DFT results

When Pb4MgSnTe6 [P-3m1] is calculated with GGA-PBEsol, the hole effective mass (harmonic mean over directions) is 0.123 m_e.
We ran GGA-PBE on InGa₄N₅ [R3m, No. 160] (+3% shear deformation between [112̄0] and [11̄00]) and found that its computed E_gap is 0.4 eV. Experimentally, In0.20Ga0.80N (alloy, P63mc) has a band gap of 2.4 eV (film, 298 K, n-type, corrected for Fermi energy using interpolated electron mass, resonant Raman scattering).